First-principles data

compound & case & theory & remark & result \\
\hline
Br-covered Pd(111) at a coverage of 5.1 Br atoms/nm², starting from the clean surface & reaction Br(g) → Br(surface), 0.79 nm² supercell & rev-vdW-DF2//r2SCAN+rVV10 & r2SCAN+rVV10 missed its lab check; its electronic state is in doubt; r2SCAN+rVV10's magnetism here may be an artefact & ΔE$_r$ averaged over coverage from 0 to this value -3.05 eV \\
a shorted capacitor of polar (Pca21) Hf0.5Zr0.5O2 (001) between Si-ended CoSi2(001) electrodes & 8 cation planes thick, ordered alloy, fluorite-type CoSi2 strained to fit the film, abrupt single-domain model, polarization counted from cubic fluorite, with 1/2 F added for each outermost cation at its top interface, at the top electrode & RPBE on r2SCAN+rVV10 geometries & the same calculation in r2SCAN+rVV10 missed its lab check; the electrode is strained by up to 5.1%; an electrode reconstructed; includes any change in the interface's bonding & change in electron Schottky barrier height on polarization reversal (P away from minus toward the electrode) 0.01 eV \\